Compound	Space group	System	Theory	Remark	Result
transition state of the gas-phase reaction Hf(CH3O)3Cp + Si(OH)2(OSiH3)2 → Hf(OSi(OH)(OSiH3)2)(CH3O)2Cp + CH3OH	-	singlet path; second reactant: a molecular model of a geminal silanol; surface modeled: silica	ωB97X-D3(BJ)	-	H-O distance (forming bond) 1.27 Å; H-O Mayer bond order (forming bond) 0.38
amorphous HfO$_{2}$ film surface carrying 6.7 fluorine atoms per nm²	-	reaction Hf* + 4 F* + H2(g) → Hf vacancy + HfHF3(g) + HF(g) at a top Hf atom (originally bonded to 5 F and 1 O), 1.19 nm² slab cell	RPBE//r2SCAN+rVV10	r2SCAN+rVV10 missed its lab check on which materials etch; one patch of a glass that a learned potential made; the surface is metastable, as it has a lower form	overall reaction energy per atom removed 3.50 eV
a-AlOF	-	reaction AlI2* + F* + SiI4(g) → AlI3* + SiFI3(g) at a top Al atom (originally bonded to 4 F and 2 O), rebuilt surface, 1.39 nm² simulation cell	ωB97M-V//r2SCAN+rVV10	not checked against measurements; a state may be metastable; one site of one small amorphous model	reaction energy of the ligand's uptake 0.95 eV
4H-SiC	-	titanium–vacancy defect pair (Ti$_{Si}$–V$_{C}$), C_h–Si_k site pair, total magnetization 1 μ_B (q = -1) and 0 μ_B (q = -2)	HSE06 hybrid DFT	-	transition level above valence band (-1/-2) 2.41 eV; transition level below conduction band (-1/-2) 0.73 eV
surface step CH$_{3}$OH* + Br* → CH$_{3}$O* + HBr* on an Mo(110) slab carrying 5.3 preadsorbed Br atoms per nm²	-	slab cell with a surface area of 1.12 nm²	r2SCAN+rVV10//rev-vdW-DF2	not checked against measurements; the layer rearranges into a higher form than its reference, and a lower one may exist	reaction energy (each species adsorbed separately) 0.86 eV
interstitial hydrogen in an amorphous HfO$_{2}$ stack between Ti$_{3}$AlC(001) electrodes	-	interface 1, 0.9 Å from the electrode's surface plane, 7.2×10¹³ /cm²	LAK	one site in one model	number of Bader electrons that the electrode gains from the defect -0.72; Bader charge of the H atom -0.85 e
Cu(hfac)2 adsorbed on Al-terminated θ-CuAl2(001) precovered with 15.9 Al per nm²	-	1.83 nm² cell, hfac: hexafluoroacetylacetonate	optB88-vdW//rev-vdW-DF2	the same calculation in rev-vdW-DF2 missed its lab check on clean surfaces; it may split as it lands	adsorption energy (negative if bound) -5.00 eV
the gas-phase dissociation AlOCl2⁻ → AlOCl⁻ + Cl	-	-	ωB97M-V//ωB97X-D3(BJ)	not checked against measurements	dissociation energy at 0 K 5.25 eV
Cu$_{2}$O	Pn-3m	substitutional nitrogen on the oxygen site (N$_{O}$), most stable configuration of each charge state	r2SCAN meta-GGA	not checked against measurements	relaxation volume (charge +1, Fermi level at the valence band top) -1.4 Å³; relaxation volume (charge +1, Fermi level at the conduction band bottom) 1.6 Å³
cubic Y2O3	Ia-3	F on O's site, charge 0, spin 1/2, about C1 symmetry, nucleus: O with 4 Y at 2.21 to 2.29 Å, 2.21 Å from the atom with the most spin	r2SCAN on HSE06 geometries	this charge is never the stable one; in a test radical the isotropic part was over 25% off the all-electron value	isotropic ¹⁷O hyperfine coupling a -15.0 MHz; axial ¹⁷O hyperfine coupling b (A∥ = a + 2b) -3.90 MHz
wurtzite AlN with Yb on 16.7% of the cation sites	-	stress-free, one quasi-random Al40Yb8N48 cell	r2SCAN+rVV10	-	density 4.806 g/cm³; effective polar phonon frequency (perpendicular to c) 619 cm-1; effective polar phonon frequency (along c) 535 cm-1
polar orthorhombic (Pca21) ZrO2 with Y on 6.25% of the cation sites and compensating vacancies on 1.56% of the O sites	-	stress-free, one quasi-random Zr30Y2O63 cell, uniform polarization reversal through the tetragonal structure	DFT-LDA	-	spontaneous polarization (half the charge switched along c) 50.2 μC/cm²
2H-WSe$_{2}$	-	substitutional calcium on the tungsten site (Ca$_{W}$)	HSE06 hybrid DFT	-	zero phonon line (hole capture at charge -2) 1.09 eV; relaxation energy (hole capture at charge -2) 0.03 eV; emission peak if radiative (hole capture at charge -2) 1.07 eV; emission width at 300 K (hole capture at charge -2) 0.09 eV
Ir(111) (clean surface)	-	Ga atom (in Cl2Ga; bonded to 2 Cl, and to 2 Ir of the surface) of reacted GaCl3 (split into Cl2Ga (on Ir) and Cl (on Ir)), surface coverage 0.98 nm⁻²	PBEsol ΔSCF on r2SCAN+rVV10 geometries	its lab check passed, but had no case like this; its calibration, in a metal, may not carry over; other products may be lower	core-level Ga 2p3/2 binding energy (from the Fermi level, calibrated to one measured line) 1116.45 eV
reaction HfOI(g) + e⁻ → HfO⁺(g) + I⁻(g) + e⁻	-	-	PBE0-D3(BJ)//ωB97X-D3(BJ)	not checked against measurements	thermochemical threshold energy at 0 K 7.75 eV
low-density amorphous InGaZnO$_{4}$ (5.24 g/cm³)	-	Zn atom (bonded to 4 O; 3.58 Å from the defect) at an O vacancy holding one H (charge +1; as H on metal; the missing O was bonded to 1 In, 1 Ga and 1 Zn; nearest metals Ga at 1.5 Å, Zn at 2.4 Å, In at 3.3 Å, Zn at 3.4 Å and Zn at 3.4 Å)	r2SCAN meta-GGA	such values missed their lab check; a learned potential made the glass	quadrupole coupling C_Q of ⁶⁷Zn -18.9 MHz; field-gradient asymmetry η 0.68